* rhombohedral Cd5S4Se (space group R3m, rhombohedral), biaxially strained by -1.6% in the (10-10) plane: PBE+D3 hole effective mass mh* harmonically averaged over directions 0.319 m_0
* monoclinic Bi2Mn2O7 (space group C2/m, monoclinic): PBE+U V/N 16.4 A^3/atom
* monoclinic Ge5O6 (space group P21/c, monoclinic): HSE06@PBE calculated electronic band gap 2.97 eV
* monoclinic YSb3Te6 (space group Cm, monoclinic), lattice parameters set to BiSb3Te6 values: LDA (remark: doubtful: the gap is so narrow that the bands may be inverted) hole effective mass mh* harmonically averaged over directions 0.157 m_0
* hexagonal TiNbAlC (space group P-6m2, hexagonal): PBEsol V/N 13.9 A^3/atom
* rhombohedral copper aluminum sulfide (space group R-3m, rhombohedral): PBEsol electron band mass 0.38 m_0; vs expt.: CuAlS2 (I-42d): electron mass = 0.12 m_e (single crystal, exciton reflectivity analysis)
* trigonal Ge2V2Te5 (space group P-3m1, trigonal), P-3m1 atomic arrangement with 43% mixed pairs: vdW-DF-C09 (remark: doubtful: it includes the strain energy of another functional's geometry) ΔE relative to the P-3m1 ordered structure (29% unlike pairs) -13.23 meV atom⁻¹
* monoclinic Ga2Al2As3Sb (space group Pm, monoclinic): GFN1-xTB (tight binding) ΘD (elastic) 269.3 K
* monoclinic PdNi3GeSi3 (space group Pm, monoclinic): PET-OMat-S (machine-learned potential) lowest zone-centre optic mode frequency (negative when imaginary) 110.8 cm-1
* Rb2Ni3S4 (space group Fmmm): PBEsol electron band mass 1.06 m_0
* rhombohedral yttrium orthoaluminate (space group R32, rhombohedral): PBEsol (remark: doubtful) hole effective mass mh* harmonically averaged over directions 1.714 m_0
* In5AlP6 (space group Cm): r2SCAN shortest Al–neighbor distance in the first coordination shell 2.375 Å, longest center-to-vertex distance in the Al coordination polyhedron 2.428 Å